{"formula": "C13H16O", "sg": "Cc", "xc": "r²SCAN+rVV10", "bulk modulus [GPa]": 13}
{"formula": "LaY3Co", "sg": "C2/m", "xc": "r2SCAN", "bulk modulus [GPa]": 43}
{"formula": "Ho3Mn3Ga2Si", "sg": "P-62m", "xc": "r2SCAN", "bulk modulus [GPa]": 79}
{"formula": "NiGe (nickel monogermanide)", "sg": "P63/mmc", "xc": "r2SCAN", "bulk modulus [GPa]": 155}
{"formula": "C13H10Br2FNO", "sg": "P-1", "xc": "r²SCAN+rVV10", "bulk modulus [GPa]": 12}
{"formula": "La7In3", "sg": "Immm", "xc": "r2SCAN", "bulk modulus [GPa]": 42}
{"formula": "LaYNiPd", "sg": "Amm2", "xc": "r2SCAN", "bulk modulus [GPa]": 75}
{"formula": "melilite-type Ba2CuGe2O7", "xc": "r2SCAN", "bulk modulus [GPa]": 83}
{"formula": "CaNiMoO(PO4)2", "sg": "Pnma", "xc": "r²SCAN+U", "bulk modulus [GPa]": 83}
{"formula": "Mg3(BO3)2 (trimagnesium diborate)", "sg": "Pnnm", "xc": "r2SCAN", "bulk modulus [GPa]": 136}
{"formula": "CdTiO3 (cadmium metatitanate)", "sg": "Pnma", "xc": "r2SCAN", "bulk modulus [GPa]": 211, "observed": "bulk modulus = 212 GPa (perovskite, isotropic aggregate)"}
{"formula": "Ca2AgAu3Al4", "sg": "P-4m2", "xc": "r2SCAN", "bulk modulus [GPa]": 86}